DFT results

A La-on-Si substitution in Ni2Si (space group Pnma, orthorhombic) (rich limits set by the pure elements or spontaneous vacancies, ignoring other compounds) was studied in RPBE on r2SCAN geometries (remark: not checked against measurements), where its La impurity formation energy in the Ni-rich limit, referenced to bulk La equals 1.63 eV and its La impurity formation energy in the Si-rich limit, referenced to bulk La equals 3.17 eV.
an Re atom inserted into amorphous Ti38B25N37 (relaxed from the largest voids, mean over sites) was studied in PBEsol on r2SCAN geometries (remark: not checked against measurements; a learned potential made the glass), where its dissolution energy relative to bulk Re equals 0.51 eV.
A Zn-on-N substitution in Nb4N3 (space group I4/mmm, tetragonal) (the lowest of the inequivalent sites, rich limits set by the pure elements or spontaneous vacancies, ignoring other compounds) was studied in r²SCAN (remark: not checked against measurements), where its Zn impurity formation energy in the Nb-rich limit, referenced to bulk Zn equals 3.87 eV and its Zn impurity formation energy in the N-rich limit, referenced to bulk Zn equals 6.04 eV.
Substitutional Pd in Nb (space group Im-3m, cubic) was studied in r²SCAN (remark: not checked against measurements), where its dissolution energy of Pd, referenced to bulk Pd equals -0.87 eV.
Within r²SCAN, oxygen trapped by the zirconium vacancy in ZrB2 (space group P6/mmm, hexagonal) (O next to 2 B, including the vacancy's formation, O taken from H2O with release of H2, removed Zr referred to the pure element) (remark: not checked against measurements) is found to have a solution energy without ZPE correction of 7.30 eV and a heat of solution with zero-point correction of 7.09 eV.
Substitutional Re in Os (space group P63/mmc, hexagonal) was studied in PBEsol on r2SCAN geometries (remark: not checked against measurements), where its dissolution energy of Re, referenced to bulk Re equals -0.35 eV.
Within PBEsol on r2SCAN geometries, an Ti atom inserted into amorphous Si2N2O (charge 0, mean over cells' lowest sites) (remark: not checked against measurements; a learned potential made the glass; the guest binds to a flaw of the glass in some cells; the glass settled further in some cells; this method may prefer other sites) is found to have a dissolution energy relative to bulk Ti of 0.07 eV and an E_sol (ref. free Ti atom) of -5.75 eV.
A Fe interstitial in Ta5N6 (space group P63/mcm, hexagonal) was studied in PBEsol on r2SCAN geometries (remark: not checked against measurements), where its dissolution energy of Fe, referenced to bulk Fe equals 2.56 eV.
A La-on-Al substitution in AlNi (space group Pm-3m, cubic) was studied in r²SCAN (remark: not checked against measurements), where its dissolution energy of La with elemental bulk La and Al as reference states equals 4.21 eV.
Within PBEsol on r2SCAN geometries, an Zr atom inserted into amorphous Ru72B28 (relaxed from the largest voids, mean over sites) (remark: not checked against measurements; a learned potential made the glass) is found to have a dissolution energy relative to bulk Zr of -0.80 eV.
Within rev-vdW-DF2 on r2SCAN+rVV10 geometries, one CO2 molecule in As2Se3 with an amorphous structure (at one cell's lowest site, centred 3.07 Å from the nearest atom of the undisturbed glass, closest contact O to Se 3.29 Å) (remark: not checked against measurements; a learned potential made the glass) is found to have an energy of solution from the gas phase (negative if energetically favourable) of -0.36 eV.
Within optB86b-vdW on r2SCAN geometries, an Ag-on-C substitution in AlV2C (space group P63/mmc, hexagonal) (remark: not checked against measurements) is found to have a heat of solution of silver (references: bulk Ag, diamond-phase carbon) of 7.81 eV.
A Mg-on-Si substitution in Ni3Si (space group Pm-3m, cubic) was studied in optB86b-vdW on r2SCAN geometries (remark: not checked against measurements), where its dissolution energy of Mg with elemental bulk Mg and Si as reference states equals 1.53 eV.
interstitial Ir in H-free amorphous SiOC at 9% C (charge 0, mean over cells' lowest sites) was studied in r²SCAN (remark: not checked against measurements; the glass is a bond-switching model; the glass settled further in some cells), where its dissolution energy relative to bulk Ir equals 3.66 eV and its E_sol (ref. free Ir atom) equals -3.44 eV.
A Ge-on-N substitution in AlTi2N (space group P63/mmc, hexagonal) was studied in RPBE on r2SCAN geometries (remark: not checked against measurements), where its Ge impurity formation energy, referenced to bulk Ge and N2 equals 5.63 eV.
Within PBEsol on r2SCAN geometries, Co on Al's site in IrAl (space group Pm-3m) (remark: not checked against measurements) is found to have a dissolution energy of Co with elemental bulk Co and Al as reference states of 2.04 eV.
Within optB86b-vdW on r2SCAN geometries, a Zn interstitial in NbSi2 (space group P6222, hexagonal) (remark: not checked against measurements) is found to have a dissolution energy of Zn, referenced to bulk Zn of 3.26 eV.
Within RPBE on r2SCAN geometries, a Rh-on-N substitution in TaN (space group P-62m, hexagonal) (remark: not checked against measurements; may not be converged with the cell's size) is found to have a Rh impurity formation energy, referenced to bulk Rh and N2 of 6.59 eV.
Within r²SCAN, a Si-on-vanadium substitution in V2N (space group P-31m, trigonal) (remark: not checked against measurements) is found to have a dissolution energy of Si with elemental bulk Si and V as reference states of 2.73 eV.
Within DD-PBE0 on r2SCAN geometries, an interstitial Ta impurity in hydrogenated silicon carbonitride dielectric (amorphous SiCN:H, [H] = 39 at.%) (charge +1, Fermi level at mid-gap, mean over cells' lowest sites) (remark: not checked against measurements; the glass is a bond-switching model) is found to have an E_sol (ref. free Ta atom) of -5.38 eV.
Within optB86b-vdW on r2SCAN geometries, a Sb-on-N substitution in Ti2N (space group P42/mnm, tetragonal) (rich limits set by the pure elements or spontaneous vacancies, ignoring other compounds) (remark: not checked against measurements) is found to have a Sb impurity formation energy in the Ti-rich limit, referenced to bulk Sb of 4.66 eV and a Sb impurity formation energy in the N-rich limit, referenced to bulk Sb of 9.01 eV.
Within PBEsol on r2SCAN geometries, a Pd-on-vanadium substitution in VN (space group P-6m2, hexagonal) (rich limits set by the pure elements or spontaneous vacancies, ignoring other compounds) (remark: not checked against measurements) is found to have a Pd impurity formation energy in the V-rich limit, referenced to bulk Pd of 5.40 eV and a Pd impurity formation energy in the N-rich limit, referenced to bulk Pd of 2.64 eV.
One HF molecule in SiO2 (amorphous, ordinary density, from bond switching) (at one cell's lowest site, centred 2.49 Å from the nearest atom of the undisturbed glass, closest contact H to O 1.62 Å) was studied in rev-vdW-DF2 on r2SCAN+rVV10 geometries (remark: not checked against measurements; the glass is a bond-switching model), where its energy of solution from the gas phase (negative if energetically favourable) equals -0.48 eV.
Within RPBE on rescaled r2SCAN geometries, a S interstitial in Al3Ti (space group I4/mmm, tetragonal) (most stable site, S next to 2 Ti and 4 Al, S taken from H2S with release of H2) (remark: not checked against measurements) is found to have a solution energy without ZPE correction of 2.29 eV and an energy of dissolution (r2SCAN ZPVE included) of 2.23 eV.
Within RPBE on r2SCAN geometries, a Co-on-Al substitution in Al3Ni2 (space group P-3m1, trigonal) (the lowest of the inequivalent sites, rich limits set by the pure elements or spontaneous vacancies, ignoring other compounds) (remark: not checked against measurements) is found to have a Co impurity formation energy in the Ni-rich limit, referenced to bulk Co of 0.90 eV and a Co impurity formation energy in the Al-rich limit, referenced to bulk Co of 1.90 eV.
Sb interstitial in amorphous SiBCN with an H content of 8% (charge -1, Fermi level at mid-gap, mean over cells' lowest sites) was studied in DD-PBE0 on r2SCAN geometries (remark: not checked against measurements; the glass is a bond-switching model; the guest binds to a flaw of the glass in some cells; the glass settled further in some cells; charge or spin leaves the guest in some cells; an electronic state is unsure), where its E_sol (ref. free Sb atom) equals -0.71 eV.
Within PBEsol on rescaled r2SCAN geometries, chlorine trapped by the silicon vacancy in WSi2 (space group I4/mmm, tetragonal) (Cl next to 5 W and 5 Si, including the vacancy's formation, Cl taken from HCl with release of H2, removed Si referred to the pure element) (remark: not checked against measurements; vacancy energies converge slowly with the cell's size in this crystal) is found to have a solution energy without ZPE correction of 4.67 eV and an energy of dissolution (r2SCAN ZPVE included) of 4.66 eV.
an extra Sc atom in porous organosilicate glass (SiCOH) with two methyl groups to three Si (charge +1, Fermi level at mid-gap, mean over cells' lowest sites) was studied in DD-PBE0 on r2SCAN geometries (remark: not checked against measurements; the glass is a bond-switching model), where its E_sol (ref. free Sc atom) equals -4.55 eV.
an extra Co atom in amorphous SiO2 of ordinary density, built by bond switching (charge -1, Fermi level at mid-gap, mean over cells' lowest sites) was studied in PBEsol on r2SCAN geometries (remark: not checked against measurements; the glass is a bond-switching model), where its dissolution energy relative to bulk Co equals 5.64 eV and its E_sol (ref. free Co atom) equals -0.18 eV.
Within r2SCAN+rVV10, one H2O molecule in LaAlO3 with an amorphous structure (at one cell's lowest site, centred 2.4 Å from the nearest atom of the undisturbed glass, closest contact H to O 1.48 Å) (remark: not checked against measurements; a learned potential made the glass; for the intact gas, which may also react with the glass) is found to have an energy of solution from the gas phase (negative if energetically favourable) of -0.72 eV and a vibrational zero-point contribution to the solution energy E_sol of 0.10 eV.
A Mo-on-Ru substitution in Al3Ru2 (space group I4/mmm, tetragonal) was studied in RPBE on r2SCAN geometries (remark: not checked against measurements), where its dissolution energy of Mo with elemental bulk Mo and Ru as reference states equals 1.89 eV.
A Ta-on-Si substitution in RuSi (space group Pm-3m, cubic) was studied in r²SCAN (remark: not checked against measurements; may not be converged with the cell's size), where its dissolution energy of Ta with elemental bulk Ta and Si as reference states equals 0.74 eV.